Formula; Symmetry; Functional; Result
TiGe2O6; C2/c; HSE06; calculated VBM–CBM gap 5.13 eV
ThSiTe; I4/mmm; r2SCAN; formation energy -1.01 eV atom⁻¹
Mg(SH)Cl; P63mc, hexagonal; at 0 K, r2SCAN+rVV10; "largest clamped electro-optic coefficient 2.24 pm/V; largest product of refractive index cubed and clamped Pockels coefficient 11.5 pm/V; clamped n³r/ε in the optimal direction (ε parallel to the applied field) 2.82 pm/V"
Hf-Zr-Cu-Ga compound HfZrCu2Ga2; P-6m2, hexagonal; r2SCAN with the coupling to phonons; γ (r2SCAN) 3.61 mJ/(mol K²)